Calculated properties

r²SCAN ΔSCF on r²SCAN+rVV10 geometries predicts that a Si atom (in H5Si2; bonded to 2 H and Si, and to O of the surface) of reacted Si2H6 (split into H5Si2 (on Hf and O) and H (on Hf)) on clean monoclinic HfO2(001) surface (coverage 0.95 per nm²) (remark: not checked against measurements; the surface is metastable, as it has a lower form; other products may be lower) has a Si 2p3/2 binding energy shift relative to Si bonded to 3 H and Si in gas-phase Si2H6 of 0.47 eV, an initial-state contribution to the Si 2p3/2 core-level shift relative to Si bonded to 3 H and Si in gas-phase Si2H6 of 1.81 eV and a Si 2p3/2 BE shift due to final-state effects (ref. Si bound to 3 H and Si in Si2H6 vapour) of -1.34 eV.
binary-encounter-Bethe (BEB) theory on G0W0 levels//ωB97X-D3(BJ) predicts that gaseous GaH(NH2)2 (name: diamidohydridogallium) (remark: not checked against measurements) has a total cross section for ionization by electron impact at 70 eV of 9.09 Å², a total cross section for ionization by electron impact at 100 eV of 8.97 Å², a total cross section for ionization by electron impact at 200 eV of 7.44 Å², a total cross section for ionization by electron impact at 500 eV of 4.68 Å² and a total cross section for ionization by electron impact at 1000 eV of 2.96 Å².
PBEsol ΔSCF on r²SCAN+rVV10 geometries gives an Al atom (in AlBr; bonded to Br, and to 3 O of the surface) of the adsorbed product of the step O-H* + O-AlBr2* → (O)2AlBr* + HBr (earlier: AlBr3 monomer binds at O-H and loses Br as HBr) on hydroxyl-terminated α-Al2O3(0001) at a bridging OH coverage of 15.3 nm⁻² (coverage 0.73 per nm²) (remark: its lab check passed, but had no case like this; the product may have lower forms) an Al 2p3/2 core-level shift with respect to the substrate line of 0.43 eV.
binary-encounter-Bethe (BEB) theory on G0W0 levels//ωB97X-D3(BJ) predicts that gaseous GaBr3(PMe3) (name: tribromo(trimethylphosphine)gallium) (remark: not checked against measurements) has a total cross section for ionization by electron impact at 10 eV of 0.0743 Å², a total cross section for ionization by electron impact at 12 eV of 2.09 Å², a total cross section for ionization by electron impact at 15 eV of 6.15 Å², a total cross section for ionization by electron impact at 20 eV of 13.0 Å², a total cross section for ionization by electron impact at 30 eV of 21.8 Å² and a total cross section for ionization by electron impact at 50 eV of 28.0 Å².
RPBE ΔSCF on r²SCAN+rVV10 geometries predicts that a surface Mo atom (bonded to 10 Mo, and to C, O and S of the adsorbate; 0.1 Å above the adsorbate-free surface's top heavy atom) beside intact adsorbed COS on bare (110)-oriented molybdenum surface (coverage 0.89 per nm²) (remark: its lab check passed, but had no case like this; partly dissociated, with a bond stretched by over 18%; at best metastable, as a reacted form is lower) has a binding energy of the Mo 3d5/2 photoemission line (zero at the Fermi level, calibrated using one measured line) of 227.86 eV and a Mo 3d5/2 core-level shift with respect to the substrate line of -0.04 eV.
rev-vdW-DF2 gives the band of the O-H stretch of OH bonded to Ga (one mode per cell) at the reacting site after the step O-H* + O-AlMe2* → (O)2AlMe* + CH4 (earlier: AlMe3 monomer binds at O-H and loses Me as CH4) on InGaZnO4 (amorphous, surface OH: 6.9 nm⁻²) (1.2 nm² cell) (remark: such values missed their lab check in r2SCAN+rVV10; one small patch, and a learned potential made the glass; the product may have lower forms) a harmonic vibrational wavenumber ν̃ of 3678 cm-1.
PBE0-D3(BJ)/SMD//B3LYP-D4 gives the aqueous cleavage of the B-O bond of B(OH)2-OSi(OH)3 (a cluster model of borosilicate glass) by HF2⁻ (4 further explicit waters, etchant at 1 mol/L, associative path) (remark: this method missed its lab check) a Gibbs free energy of the reactant complex relative to the separated reactants at 25 °C of -3.1 kJ mol⁻¹, a Gibbs free energy of the first transition state (B-F bond formation and H transfer) relative to the separated reactants at 25 °C of 34.4 kJ mol⁻¹, a G(adduct intermediate) − G(separated reactants) at 25 °C of 0.4 kJ mol⁻¹, a G_rel of transition state 2 (H transfer and B–O bond rupture, 25 °C, zero at the isolated reactants) of 31.5 kJ mol⁻¹ and a ΔG of the product complex vs. separated reactants (25 °C) of 8.0 kJ mol⁻¹.
a mean-field microkinetic model on rev-vdW-DF2 (worse than guessing on published processes) gives thermal ALD of Rh on Rh(111) from [RhCl(CO)2]2, then chd (doses: 10 Pa for 2 s then 100 Pa for 10 s, with 5 s purges, chd: 1,3-cyclohexadiene) (remark: this model missed its lab check; the model has no sink for the precursor's carbon, so any that stays limits growth; unlimited, CVD-like growth from an endless supply of gas, with solid C favoured; not yet steady) a net areal density of Rh atoms added per cycle at 400 °C of 0.67 atoms/nm².
HSE06 at r²SCAN's lattice predicts that an O-on-N substitution next to a Si-on-B substitution (O_N–Si_B) in BN [F-43m, #216] (charge 0, Cs symmetry) has an average distance between the defect O atom and 2 neighboring B atoms of 1.432 Å and a Si-O bond distance at the defect site of 1.680 Å.
rev-vdW-DF2//r²SCAN+rVV10 predicts that the etch step (*O)ZrF3 + HCl(g) → *OH + ZrClF3(g) (HCl breaking the last Zr-O back bond; once the site has reacted with 2 HF; Zr in place of the reacting Si atom; the site also has a dative bond to *OH) on (101) surface of α-cristobalite SiO2 with a single-silanol density of 4.9 nm⁻² (1.63 nm² cell) (remark: not checked against measurements) has a reactant adsorption energy (negative if bound) of -0.30 eV, an E(separated products) − E(separated reactants) of 0.91 eV, a net energy change from separated reactants to separated products at the best site located of 0.82 eV, an energy of the adsorbed products relative to the separated reactants of -0.27 eV and a desorption energy of the gas-phase product of 1.18 eV.
harmonic transition-state theory on optB88-vdW//rev-vdW-DF2 gives the reaction Ru(EtCp)2* + H* → Ru(EtCp)* + EtCpH* on Ru(10-11) (EtCpH: 1-ethylcyclopentadiene) (remark: the same calculation in rev-vdW-DF2 missed its lab check on barriers; the path may rise further; only an estimate, as no saddle converged) a log10 of the forward rate constant in s⁻¹ at 200 °C, per site at unit coverages of -2.7, a log10 of the forward rate constant in s⁻¹ at 300 °C, per site at unit coverages of 0.1, a log10 of the forward rate constant in s⁻¹ at 400 °C, per site at unit coverages of 2.0 and a 300 °C reverse rate constant per site at unit coverages, log10(k/s⁻¹) of -19.5.
HSE06 on r²SCAN geometries predicts that an H atom (neighbours Ga at 1.63 Å (which has 4 O), Ga at 1.78 Å (4 O); nearest O at 2.38 and 2.41 Å) at interstitial H (charge -1; as H on metal; nearest metals Ga at 1.6 Å, Ga at 1.8 Å, Ga at 2.8 Å, Ga at 2.9 Å and Ga at 3.0 Å) in amorphous Ga2O3 (remark: such values missed their lab check, which had only other elements; a learned potential made the glass; usually not the lowest form at this charge) has a ²H NMR quadrupolar coupling parameter C_Q of 0.072 MHz and a quadrupolar asymmetry parameter η_Q of 0.37.